{"formula": "orthorhombic WHfO4", "sg": "#31", "case": "(001) plane strained biaxially by +2.4%", "xc": "DFT-PBE", "first-shell Hf bond distance (max.) [Å]": 2.140, "strain along the (001) plane normal [%]": -3.212}
{"formula": "hexagonal MoP", "sg": "#194", "case": "uniaxial strain ε = +1.5% along [1-100]", "xc": "PET-OMAD-S (machine-learned potential)", "E_strain [meV/atom]": 1.970, "stress along the uniaxial loading direction (positive for tension) [GPa]": 2.969}